PET-OMat-S (machine-learned potential) gives Sr4Pd8Bi3Sb (Fmm2) a ΔHf of -0.63 eV per atom.
SevenNet-l3i5 (machine-learned potential) gives Co6Mg3Al2Si (Immm) a ΔHf of -0.30 eV per atom.
HSE06 predicts that ordered Ca3Sn0.5Si0.5O (Pmma) has a ΔHf of -1.60 eV per atom.
HSE06 gives Sc2SbTe (R-3m) (remark: doubtful: it includes the strain energy of another functional's geometry) a ΔHf of -1.23 eV per atom.
HSE06 gives ordered Hf0.5Ti0.5RhSi (Pmn21) a ΔHf of -1.18 eV per atom.
N12 gives Pd7Pb8 (P2/m) (remark: doubtful: it includes the strain energy of another functional's geometry) a ΔHf of -0.21 eV per atom.
AM05 gives GaNbO4 (C2/m) (remark: doubtful: it includes the strain energy of another functional's geometry) a ΔHf of -2.43 eV per atom.
SevenNet-0+D3(BJ) (machine-learned potential) predicts that ordered Y2Si1.5Ge0.5O7 (P21) has a ΔHf of -3.17 eV per atom.
PBEsol+D3(BJ) predicts that SnGeSSe3 (Cm) (remark: doubtful: it includes the strain energy of another functional's geometry) has a ΔHf of -0.28 eV per atom.
r²SCAN+D3(BJ)-ATM+SOC predicts that ZrTa2Si2 (P4/mbm) (remark: doubtful: it includes the strain energy of another functional's geometry) has a ΔHf of -0.71 eV per atom.
r2SCAN predicts that LiCu3ZrSe4 (P-43m) has a ΔHf of -0.85 eV per atom.
PBEsol predicts that TiCo5Al4 (P4/mmm) has a ΔHf of -0.59 eV per atom.
PBEsol predicts that In3GaAs2Sb2 (Amm2) has a ΔHf of -0.11 eV per atom.
PET-OMat-S (machine-learned potential) predicts that Ta5Cu4Ge4 (I4/m) has a ΔHf of -0.22 eV per atom.
HSE06 predicts that Pb2HgSnTe3Se (Pm) (remark: doubtful: it includes the strain energy of another functional's geometry) has a ΔHf of -0.35 eV per atom.
PBEsol gives Zr4SnPN2 (P-6m2) a ΔHf of -1.46 eV per atom.
PBEsol predicts that Li3AcAsP (C2/m) has a ΔHf of -0.99 eV per atom.
SevenNet-l3i5 (machine-learned potential) gives β-ZnP2 (P21/c) a ΔHf of -0.27 eV per atom. Experimentally, ZnP2 (tetragonal, P41212) has a formation enthalpy of -101.7 kJ/mol (298 K).
PBEsol predicts that ordered Mg0.6Zn0.3Hg0.1S0.2Te0.8 (Cm) has a ΔHf of -0.64 eV per atom.
BLYP predicts that YPdBi2 (P4/nmm) (remark: doubtful: it includes the strain energy of another functional's geometry) has a ΔHf of -0.47 eV per atom.
r2SCAN predicts that ordered Ba0.25Sr0.25Ca0.5AuIn (C2/m) has a ΔHf of -0.73 eV per atom.
SevenNet-0 (machine-learned potential) predicts that ordered Pd3Al0.5In0.5 (Fm-3m) has a ΔHf of -0.52 eV per atom.
LDA gives a two-dimensional structure of ordered Sn0.8Ge0.2S0.8Se1.2 (Cm) (1 layer) (remark: doubtful: it includes the strain energy of another functional's geometry) a ΔHf of -0.29 eV per atom.
SOGGA predicts that La3Mo2WN6 (C2/m) has a ΔHf of -1.18 eV per atom.
r2SCAN predicts that PdSeI2 (P-1) (remark: doubtful: it includes the strain energy of another functional's geometry) has a ΔHf of -0.31 eV per atom.
r²SCAN+SOC predicts that ordered LaTe0.5Se0.25S0.25 (P2/m) (remark: doubtful: it includes the strain energy of another functional's geometry) has a ΔHf of -2.09 eV per atom.
rMS-RPBEl predicts that VW2GeSi5 (I4mm) (remark: doubtful: it includes the strain energy of another functional's geometry) has a ΔHf of -0.31 eV per atom.
PBEsol predicts that BaNb2O6 (Pbam) has a ΔHf of -2.93 eV per atom.
r2SCAN gives Nb5SiAs2 (I4/mcm) a ΔHf of -0.70 eV per atom.
r²SCAN-L predicts that Sr2CaGa2Ge2 (Immm) (remark: doubtful: it includes the strain energy of another functional's geometry) has a ΔHf of -0.64 eV per atom.
PBEsol+D3(BJ) predicts that CaC2N2S2 (C2/c) has a ΔHf of -0.52 eV per atom.
PBEsol predicts that CaCuAl (I4/mmm) has a ΔHf of -0.23 eV per atom.